Computed values

[optB88-vdW//rev-vdW-DF2] reaction Ir(MeCp)(cod)* → Ir(cod)* + (MeCp)* on Ir(111) precovered with 7.4 O per nm², 1.61 nm² cell, cod: 1,5-cyclooctadiene (remark: the same calculation in rev-vdW-DF2 missed its lab check on clean surfaces' barriers; includes a transfer of charge that depends on the cell, and is probably overstated; DFT didn't follow the whole path): activation energy (E_a) relative to the adsorbed reactant state = 1.34 eV
[r2SCAN] a-InGaZnO (In:Ga:Zn = 1:1:2), O atom (bonded to 1 In, 1 Ga and 2 Zn; to 1 In, 1 Ga and 1 Zn without the defect; 2.58 Å from the defect) at an O vacancy holding one H (charge -1; as H on metal; the missing O was bonded to 1 Ga and 2 Zn; nearest metals Zn at 1.6 Å, Ga at 1.7 Å, Zn at 2.1 Å, Zn at 3.2 Å and Ga at 3.3 Å) (remark: not checked against measurements; a learned potential made the glass; it may ionize in a larger cell; metals trap two of the electrons, and in HSE06 such forms are almost never as stable as charge +1; without the cell's charged background, about 0.2 eV higher per unit of positive charge; with the core hole its sign may differ): O 1s binding energy shift in the initial-state approximation, relative to the O mean in the pristine film = -0.50 eV, initial-state ΔBE(O 1s) vs. the same atom without the defect = -0.28 eV